DFT results

Crystal & Space group & Theory & Result \\
\hline
InZnCsI$_{4}$ & P2$_{1}$/m, No. 11 & r2SCAN+rVV10 & electrons per atom (filled shells, In 5p) 1.0; electrons per atom (filled shells, I 5p) 5.5; band centre from the valence band top (filled shells, I 5p) -1.90 eV \\
Zn$_{10}$ScCa & Pmmm, No. 47 & DFT-r2SCAN & mean Bader basin volume (Ca) 14.0 Å³; mean Bader basin volume (Sc) 13.1 Å³; mean Bader basin volume (Zn) 16.8 Å³ \\
PuBe$_{2}$KCl$_{8}$ & R-3, No. 148 & r2SCAN+rVV10 & electron mass (in the ab plane) 21 m_e \\
Ca$_{5}$Sr$_{3}$ & R-3m, No. 166 & DFT-r2SCAN & formation energy 0.01 eV per atom \\